DFT results

AgCu2Al intermetallic [R-3m] was studied in PET-OMat-S (machine-learned potential), where its formation energy from the elements equals -0.08 eV atom⁻¹.